At the r2SCAN+rVV10 level, Y2SnSb (Cmcm) shows a magnetization M of 0.00 μ_B/atom.
At the HSE06 hybrid DFT level, CuMg2GaS4 (I-42m) shows an enthalpy of formation of -1.14 eV per atom.
According to r2SCAN meta-GGA, a (111)-oriented surface of Sc2InS4 (Fd-3m) has an E_surf of 0.45 J m⁻².
According to r2SCAN with the gap of HSE06, with independent particles, K4BeP2 (R-3m) has a largest principal refractive index at 1550 nm of 2.34.
At the Boltzmann equation in r2SCAN level, Cd4SeS3 (Pmn2_1) shows a relative coherence contribution to the lattice thermal conductivity at 300 K (BTE, r2SCAN) of 1.75 %, a r2SCAN anisotropy ratio (max/min) of the lattice thermal conductivity κL at 300 K of 1.17, a lattice thermal conductivity along the least conductive direction at 300 K (r2SCAN) of 7.63 W/(m·K), a mean fractional phonon linewidth ⟨Γ/ω⟩ at T = 300 K from r²SCAN of 1.6 % and an isotropic average of the lattice thermal conductivity tensor at 300 K (Boltzmann transport, r2SCAN meta-GGA) of 8.19 W/(m·K).
According to r2SCAN meta-GGA, Yb2Cr2C3 (C2/m) (remark: the magnetic order is undecided) has a magnetization M of 0.00 μ_B/atom.
At the r2SCAN+rVV10 level, CuCd2GaTe4 (I-4) (temperature: 300) shows a κL along c at 300 K (r2SCAN-BTE) of 4.23 W/(m·K).
At the DEVSIM, from AMSET on r2SCAN's bands level, ZnSc2Se4 (Fd-3m) (carriers: electrons, level: amset, length: 16, thickness: 5, oxide: 1, gates: 2, supply: 0.7, off: -8) (remark: with a gap too narrow to bar tunnelling) shows an Ion (n-type FET) of 938 μA/μm.
According to r2SCAN+rVV10, InSn2Te3 (P-3m1) has an enthalpy of formation of -0.31 eV per atom.
According to r2SCAN meta-GGA, perovskite calcium ferrate(IV) (Pnma) has a mean atomic volume of 10.5 Å³ per atom.
At the r2SCAN meta-GGA level, a (211)-oriented surface of Hf2TcAl (Fm-3m) shows a WF of 3.56 eV.
At the r2SCAN meta-GGA level, Cd3ZnS4 (P-43m) shows a lattice thermal conductivity κa at 300 K from r2SCAN BTE calculations of 10.59 W/(m·K), a r2SCAN lattice thermal conductivity κL in the b direction at 300 K from the phonon Boltzmann equation of 10.59 W/(m·K), a κL along c at 300 K (r2SCAN-BTE) of 10.59 W/(m·K), a phonon mean free path at which the normalized cumulative κL reaches 0.5 (BTE with r2SCAN, T = 300 K) of 140.3 nm, an isotopically pure average lattice thermal conductivity at 300 K (r2SCAN, BTE) of 11.10 W/(m·K) and a four-phonon contribution to the total scattering rate of heat-carrying phonons at 300 K (r2SCAN) of 27.8 %.
According to r2SCAN meta-GGA, SrPd2As2 (I4/mmm) has an ω_max(Γ) without LO-TO splitting of 198 cm⁻¹, a lowest optical phonon frequency of 35 cm⁻¹ and a Sr vibrational wavenumber (in phase with its own images) of 110.6 cm⁻¹.
At the r2SCAN+rVV10 level, InGa3O6 (P-1) shows a rigidity modulus of 70 GPa and a Young's modulus of 184 GPa.
At the perturbation theory (r2SCAN) level, Mg3ZnO4 (Pmn2_1) shows a clamped-ion permittivity ε∞ used for AMSET transport calculations of 3.1.
At the Ziman's formula (on r2SCAN's electron-phonon coupling, with PBEsol's spin-orbit correction) level, Pt2PdSi (Cmcm) shows a phonon-limited (1/ρ)(dρ/dT) at T = 300 K of 0.355 % per K.